Computed values

formula; symmetry; system; functional; remark; result
Pca2₁ HfO₂ with 6.25% Sr on cation sites, compensated by vacancies on 3.12% of O sites; -; ε_biax = -2%, (111) film, one Hf₃₀Sr₂O₆₂ SQS, monodomain, axes: 1 long, 3 along P (P = 0 in fluorite); LDA; not checked against measurements; "stiffness matrix element C44 85 GPa; stiffness matrix element C55 83 GPa; stiffness matrix element C66 106 GPa"
B2 CuSc; -; -; PBEsol; not checked against measurements; "electron-phonon coupling strength λ 0.419; electron–phonon transport coupling parameter 0.524; logarithmic average phonon frequency ω_log 11.3 meV"
OC(O)CHC(O)O adsorbed on the Pt(111) surface; -; -; rev-vdW-DF2; -; "minimum bond length from adsorbed-species oxygen to surface platinum 2.03 Å; minimum bond length from adsorbed-species carbon to surface platinum 2.12 Å; longest O–C bond in the adsorbed species 1.32 Å; max. C-C bond length (adsorbate) 1.52 Å; C–H bond distance in the adsorbate 1.10 Å"
surface decomposition of CH₃CHCH* to CH₂CHCH* + H* on the Si termination of CoSi₂(111); -; -; harmonic transition-state theory on optB88-vdW//rev-vdW-DF2; the same calculation in rev-vdW-DF2 missed its lab check on barriers; "log10 of the rate constant of the forward reaction in s⁻¹ at 200 °C 1.4; log10 of the rate constant of the forward reaction in s⁻¹ at 300 °C 3.4; log10 of the rate constant of the forward reaction in s⁻¹ at 400 °C 4.9; common logarithm of the rate constant of the back reaction in s⁻¹ per site, at 300 °C and unit coverages 5.3"
reaction 1/2 [IrCl3]2(g) + 1/2 SiH4(g) → Ir(s) + 1/2 SiHCl3(g) + 3/2 HCl(g); -; -; rev-vdW-DF2; this method missed its lab check, putting depositions too far uphill; "ΔE_rxn (electronic) -3.12 eV; ΔG at 200 °C with each gas at 1 bar -3.74 eV; ΔG at 300 °C with each gas at 1 bar -3.86 eV; ΔG at 400 °C with each gas at 1 bar -3.98 eV"
amorphous Si3N4 with 4.3 NH2 and 4.3 NH per nm²; -; etch step (*N)3Si(NH2) + HF(g) + HF(g) → (*N)2SiF(NH2) + *NH + HF(g) (HF breaking the Si-N back bond, with a second HF as the proton's relay), initial Si site coordination: 4 N at 1.73/1.73/1.79/1.79 Å, A_cell = 1.16 nm²; transition-state theory on HSE06-D3(BJ)//r2SCAN+rVV10; "r2SCAN+rVV10 missed its lab check on barriers; a higher saddle may lie on the way; its edge-sharing tetrahedra may be unusually reactive; one patch of a glass that a learned potential made; one site of one small amorphous model; the saddle may be that of another motion; the surface is metastable, as it has a lower form"; "lg(k/s⁻¹) at 25 °C, reactant already adsorbed -0.9; lg(k/s⁻¹) at 250 °C, reactant already adsorbed 4.9; lg(k/s⁻¹) at 600 °C, reactant already adsorbed 8.0"
amorphous In-Ga-Zn oxide (In:Ga:Zn = 2:1:1); -; "Ga atom (bonded to 5 O; to 4 O without the defect; 2.38 Å from the defect) at interstitial H (charge -1; as a hydroxyl; nearest metals Ga at 2.4 Å, In at 2.7 Å, In at 2.9 Å, Zn at 2.9 Å and In at 3.1 Å)"; r2SCAN; "not checked against measurements; a learned potential made the glass; the structure isn't a minimum in HSE06; it may ionize in a larger cell; metals trap two of the electrons, and in HSE06 such forms are almost never as stable as charge +1; includes a lasting rearrangement of the glass; without the cell's charged background, about 0.2 eV higher per unit of positive charge; with the core hole its sign may differ"; "Ga 1s XPS binding energy shift (initial-state approximation) referenced to the mean of all Ga sites in the defect-free film -0.09 eV; ΔEB(Ga 1s, initial state) with respect to the same site in the defect-free cell 0.07 eV"
gaseous ScCl3(AsH3)⁻; -; doublet, anion of: (arsine)trichloroscandium; ωB97X-D3(BJ); -; "distance from the Sc centre to the nearest ligand Cl atom 2.406 Å; longest center-to-ligand Sc–Cl distance 2.438 Å; Sc–As interatomic distance 2.781 Å; smallest As–Sc–Cl bond angle 80 °; θ_max(As–Sc–Cl) 140 °; smallest Cl–Sc–Cl bond angle 113 °"
oxygen vacancy (V_O) close to the interface between amorphous SiO₂ and amorphous InGaZnO₄; -; 2.2 Å from interface 1 in a-InGaZnO₄, coordinated by 1 Ga, 1 In and 1 Zn; HSE06; one site in one model; "net spin polarization N↑ − N↓ in charge state +1 1 μ_B; shortest distance between neighboring atoms across the vacancy, Ga-Zn, charge state +1 3.02 Å; Hirshfeld spin moment of the Ga atom carrying the most spin, charge state +1 0.40 μ_B"
WS₂ (2H polytype, P63/mmc) containing 5.7×10²⁰ Nb atoms per cm³ on 3.12% of its W lattice sites; -; layered bulk, periodic dopants (q = 0), undoped r2SCAN+rVV10 cell, w/o SOC; r2SCAN on r2SCAN+rVV10 geometries; the same calculation in HSE06 missed its lab check; "Drude effective mass for an equal density of holes in the rigid bands of the undoped host 0.765 m_e; unscreened free-carrier plasma energy from rigid emptying of the undoped host's valence bands to the same hole concentration 1.02 eV"
amorphous phase of In-Ga-Zn-O with 2:2:1 cation stoichiometry; -; "O atom (bonded to 1 In, 2 Ga and 1 Zn; 3.13 Å from the defect) at interstitial H (charge -1; as H on metal; nearest metals In at 1.9 Å, In at 2.0 Å, Zn at 2.5 Å, Ga at 2.7 Å and Zn at 3.1 Å)"; r2SCAN; "such values missed their lab check; a learned potential made the glass; usually not the lowest form at this charge; includes a lasting rearrangement of the glass"; "¹⁷O quadrupolar coupling constant C_Q -2.40 MHz; ηQ 0.38"
hydrogenated amorphous silicon carbon nitride (SiCN:H) with 21 at.% H (model composition Si₄₆N₃₂C₂₆H₂₈); -; one Ar atom; PBE0-D3(BJ) on r2SCAN+rVV10 geometries; "not checked against measurements; the glass is a bond-switching model"; "median permeation activation energy EP (5 cells, maximum along the most favorable pathway through the glass, measured from the free gas) 2.52 eV; median Ea for diffusion (highest transition state on the easiest route through the glass vs. the most stable site, n = 5 cells) 2.41 eV"
the gas-phase dissociative electron attachment e⁻ + LaCl2(NMe2) → LaCl2⁻ + NMe2; -; -; CCSD(T)//ωB97X-D3(BJ); not checked against measurements; thermodynamic threshold energy at 0 K 2.35 eV
amorphous In-Zn-O with In:Zn = 1:1; -; "O atom (bonded to 3 In and 1 Zn; 3.88 Å from the defect) at interstitial H (charge +1; as a hydroxyl; nearest metals Zn at 2.3 Å, Zn at 2.5 Å, In at 2.6 Å, Zn at 2.9 Å and In at 2.9 Å)"; LAK on r2SCAN geometries; "such values missed their lab check; a learned potential made the glass"; ¹⁷O quadrupolar coupling constant C_Q -2.36 MHz
CO adsorbed on bare TiN(100); -; coverage 0.86 per nm², intact; r2SCAN+rVV10; "this method missed its lab check; the program warned about an electronic state"; adsorption energy, defined as E(adsorbate/surface) − E(surface) − E(free adsorbate) -0.94 eV
monoclinic Os₃Ca₂B₅; C2, no. 5; r²SCAN geometry, b < c < a setting; LAK + Boltzmann transport with a constant relaxation time; "the same calculation in r2SCAN missed its lab check on Hall coefficients for a constant mean free path; the mean Hall coefficient's sign depends on the scattering that is assumed"; orientationally averaged weak-field ordinary Hall coefficient at 295 K 0.296 ×10⁻¹⁰ m³/C